DFT results

According to DFT-HSE06, Fe on Ga's site next to In on Ga's site in beta-Ga2O3 in C2/m (charge +1, spin 2, on the Ga site with 6 O at a mean 2.00 Å and the Ga site with 6 O at a mean 2.00 Å, about C1 symmetry, nucleus: O with 3 Ga at 1.86 to 2.07 Å and 1 Fe at 2.10 Å, 2.1 Å from the atom with the most spin) (remark: the ground state is unsure) has an oxygen-17 hyperfine interaction tensor eigenvalue closest to zero of -8.47 MHz, an oxygen-17 hyperfine interaction tensor eigenvalue with the middle absolute value of -8.72 MHz, a principal component of A(¹⁷O) with the largest absolute value of -22.2 MHz and a core-polarisation term of the isotropic ¹⁷O HFCC of 3.42 MHz. According to LAK on r2SCAN geometries, an O atom (bonded to 4 Zn; 3.14 Å from the defect) at interstitial H (charge +1; as a hydroxyl; nearest metals Zn at 2.3 Å, Zn at 2.4 Å, Zn at 2.6 Å, Zn at 2.7 Å and Zn at 2.8 Å) in amorphous ternary oxide containing indium and zinc in a mole ratio of 1 to 5 (remark: such values missed their lab check; a learned potential made the glass; includes a lasting rearrangement of the glass) has a C_Q(¹⁷O) of -3.22 MHz. According to RPBE//rev-vdW-DF2, the reaction Al(EtCp)(CH3)2* → Al(CH3)2* + (EtCp)* on Al-terminated NiAl(100) (remark: this method puts whole depositions too far uphill; an adsorbate's ring lies on the surface, and has nearly left its metal) has a reaction energy relative to isolated adsorbed species, without coadsorbate interactions of -0.92 eV. At the DFT-r2SCAN level, interstitial O in amorphous In-Ga-Zn oxide (In:Ga:Zn = 2:3:1) (at a site where it rests at charge 0 as a peroxide ion, with O bonded to Ga at 1.90 Å, In at 2.16 Å, and O bonded to Ga at 1.94 Å, Zn at 2.18 Å) (remark: a learned potential made the glass; not checked against measurements, and a related check on crystals missed; one site in one model; includes a lasting rearrangement of the glass) shows a (0/-2) thermodynamic transition level above the valence band edge of 0.26 eV. According to PBEsol on HSE06 geometries, a complex of an iron dopant on a gallium site and an oxygen dopant on a nitrogen site in wurtzite GaN in P6<sub>3</sub>mc, No. 186 (q = +1, S = 5/2, approximate Cs symmetry) has a sum of Fe atomic spin populations of 3.85 electrons, a sum of Ga atomic spin populations of 0.16 electrons, a sum of N atomic spin populations of 0.86 electrons and a sum of O atomic spin populations of 0.13 electrons. At the HSE06 ΔSCF on r2SCAN+rVV10 geometries level, an F atom (in BF2; bonded to B, and to Al of the surface) of reacted BF3 (split into BF2 (on Al and N) and F (on Al)) on clean AlN(10-10) surface (at a coverage of 1.08/nm²) (remark: not checked against measurements; other products may be lower) shows a F 1s binding energy shift relative to F bonded to B in gas-phase BF<sub>3</sub> of -1.60 eV. According to r2SCAN+rVV10, a Zr atom (in C6H18N3Zr; bonded to 3 N, and to 2 O of the surface) of the adsorbed product of the step O-Zr(NEtMe)3* + NH3 → O-Zr(NH2)(NEtMe)2* + HNEtMe (earlier: Zr(NEtMe)4 binds at O-H and loses NEtMe as HNEtMe) on α-cristobalite SiO<sub>2</sub>(101) surface with 4.9 single silanol groups per nm² (at a coverage of 0.61/nm²) (remark: the product may have lower forms) has a smallest bonded Zr–N distance of 2.03 angstrom, a maximum Zr–N bond length of 2.13 angstrom, a minimum adsorbate–substrate bond length d(Zr–O) of 2.00 angstrom, a Zr-O bond length to surface (max) of 2.56 angstrom and a perpendicular height above the outermost heavy atom of the adsorbate-free substrate of 1.4 angstrom. At the PBEsol on rescaled r2SCAN geometries level, a freestanding [001]-oriented nanowire, 0.45 nm in diameter, of orthorhombic titanium silicide TiSi<sub>2</sub> in Cmcm, No. 63 (4 atoms/cell, cell formula TiSi<sub>3</sub>) (remark: this method missed its lab check on elements' work functions; partly reconstructed from the ideal cut) shows a work function of 4.20 eV. At the HSE06 (partly with r2SCAN force constants) + T-matrix and Boltzmann transport level, a boron dopant on a selenium site in zinc blende ZnSe (-1 charge state with 2 unpaired e⁻, excluding scattering by free carriers) (remark: the same calculation in r2SCAN missed its lab check on dopants that give free carriers; the defect's scattering is probably a little low; leaves out scattering by the defect's spin or reorientation; from a small supercell, whose images affect the defect strongly) shows a defect density required to reduce the lattice thermal conductivity by 10% at 300 K of 3.1e+19 per cm³ and a defect density required to reduce the lattice thermal conductivity by 50% at 300 K of 5e+20 per cm³. At the DFT-r2SCAN level, interstitial H in amorphous In-Sn-Zn oxide (In:Sn:Zn = 3:1:2) (145-atom sample no. 3) (remark: a learned potential made the glass; the activation energy is too high, to judge by measurements on In-Ga-Zn oxides) shows an E<sub>m</sub> (long-range, from the deepest site), q = +1 of 1.20 eV. At the DFT-HSE06 level, a copper dopant on a silicon site in 4H-SiC (4H polytype, silicon h site, -2 charge state with 1 unpaired spin) (remark: rough, as its electronic state depends on the k-points) shows a Cu-C bond length (2 nearest C atoms) of 2.01 angstrom, a longitudinal force constant Φ<sub>L</sub>(Cu–C) for the 2 C atoms nearest to Cu of 5.8 eV/Å², a distance from Cu to each of its 3rd to 4th closest C neighbors of 2.02 angstrom and a radial force constant per pair for the 3rd to 4th shortest Cu–C distances of 5.6 eV/Å². According to PBEsol on r2SCAN geometries, beryllium diffusion via vacancies in cubic zirconium nitride ZrN in Fm-3m, No. 225 (on the N sublattice, in a pair with one N vacancy) (remark: not checked against measurements; activation energies built on it missed their lab check) has a migration barrier in all three dimensions of 3.13 eV and a peak energy of the highest impurity–vacancy exchange step, measured from the most strongly bound impurity–vacancy pair of 3.13 eV. At the r2SCAN+rVV10 with PBEsol's Born charges and ε∞ level, anatase TiO2 with 1 Zn for Ti and 2 F for O in 16 formula units (lowest arrangement found, stress-free, space group P-4m2, the ideal anatase cell's axes a ≤ b, single domain at 0 K and fixed strain) (remark: this method missed its lab check) shows an average static dielectric constant of 44.2, an a-axis static dielectric constant of 53.5, a static permittivity ε<sub>b</sub> of 53.5 and a zero-frequency relative permittivity for E ∥ c of 25.6. At the DFT-r2SCAN level, an O atom (bonded to 1 In and 3 Zn; 2.54 Å from the defect) at an O vacancy with one H 2.6 Å away (charge -1; as H on metal; the missing O was bonded to 2 In and 1 Zn; the metals nearest to the vacant site are Zn at 1.7 Å, In at 1.7 Å, In at 1.9 Å, In at 3.2 Å and Zn at 3.7 Å) in amorphous In-Zn oxide (In:Zn = 1:2) (remark: not checked against measurements; a learned potential made the glass; metals trap two of the electrons, and in HSE06 such forms are almost never as stable as charge +1; without the cell's charged background, about 0.2 eV higher per unit of positive charge; with the core hole its sign may differ) shows an O 1s BE shift (initial state only) vs. mean O BE of the defect-free film of 0.06 eV and an O 1s binding energy shift in the initial-state approximation, relative to the same atom without the defect of 0.12 eV. According to rev-vdW-DF2 on r2SCAN+rVV10 geometries, one Sc atom on free-standing monolayer 1T-HfS2 with two S vacancies, one in each face and as close as they can be (remark: the same calculation in r2SCAN+rVV10 missed its lab check; a site away from the opening is lower) has an E<sub>bind</sub> at the most favourable binding site, free-atom reference, positive when bound of 4.60 eV and a ΔE at the most stable site, relative to an adatom on the defect-free sheet of -0.20 eV. According to LAK on r2SCAN geometries, a Zn atom (bonded to 4 O at 1.92 to 2.22 Å) in amorphous ternary oxide containing indium and zinc in a mole ratio of 5 to 1 (undefected host, quenched structure no. 5) (remark: such values missed their lab check; a learned potential made the glass) has a ⁶⁷Zn C_Q of 28.2 MHz.